HSE06 hybrid DFT gives tetragonal ordered Ge0.4Si0.6 (space group I-4m2, tetragonal) a computed largest Eg near the Fermi energy of 1.016 eV and a computed gap between the highest occupied and lowest unoccupied levels of 1.016 eV.
HSE06 hybrid DFT predicts that the (100) surface of monoclinic Pt2Ni5 (space group C2/m, monoclinic) (7.9 Å thick layer) has a computed band gap Eg of 0.00 eV.
PET-MAD-S 1.6 (machine-learned potential) gives the (010) surface of orthorhombic MgCN2 (space group Pnma, orthorhombic) (8.1 Å thick layer) a surface energy σ of 0.80 J/m^2.
DFT (PBEsol) predicts that monoclinic ordered Ge0.3125Si0.6875 (space group Cm, monoclinic) has a computed largest Eg near the Fermi energy of 0.429 eV and a computed gap between the highest occupied and lowest unoccupied levels of 0.429 eV.
DFT (PBEsol) predicts that a substitutional aluminum impurity at the nickel site in tetragonal RuNi2Ga3 (space group P4/mmm, tetragonal) (substitution level 1/8) has a density of electronic states g(E) within roughly 0.4 eV on either side of the Fermi level of 0.424 states/eV per atom.
HSE06 hybrid DFT gives orthorhombic La2STe2 (space group Cmc21, orthorhombic) a computed band gap Eg of 1.88 eV.
MACE-MPA-0 (machine-learned potential) gives Pd substituting for Mn in Mn2AlB2 MAB phase (space group Cmmm) (1 in 10) a substitution energy E_sub of 1.78 eV.
HSE06 hybrid DFT gives a substitutional oxygen impurity at the phosphorus site (next to 3 Ca and 4 Zn) in triclinic Ca2Zn2P3 (space group P-1, triclinic) (substitution level 1/12) (remark: doubtful: a missing or small moment may come from starting with too little spin, or none) a computed largest Eg near the Fermi energy of 0.334 eV, a computed gap between the highest occupied and lowest unoccupied levels of 0.000 eV, a total spin magnetic moment of the cell of 0.000 μ_B and a largest atomic spin magnetic moment of 0.000 μ_B.